Computed values

| Crystal | Space group | Method | Remark | Formation energy per atom [eV per atom] |
|---|---|---|---|---|
| hafnium tungsten carbide Hf3WC4 | Pm-3m | vdW-DF-cx | doubtful: it includes the strain energy of another functional's geometry | -0.79 |
| sodium zinc iridium hydride NaZnIrH6 | F-43m | SCAN | - | -0.22 |
| Mg2NbRh4In intermetallic | P4/mmm | SCAN+rVV10 | - | -0.67 |
| PTe | I4/mmm | GGA-PBEsol | - | 0.20 |
| molybdenum tungsten hydride MoW2H3 | Cmcm | r2SCAN+SOC | - | 0.14 |
| Al3Si2N3O4 | I-4m2 | r2SCAN+D3(BJ)-ATM | doubtful: it includes the strain energy of another functional's geometry | -1.43 |
| Ta4GaSiN2 | P-6m2 | GGA-PBEsol | - | -0.71 |
| hafnium niobium carbide HfNb2C2 | Immm | WC | doubtful: it includes the strain energy of another functional's geometry | -0.73 |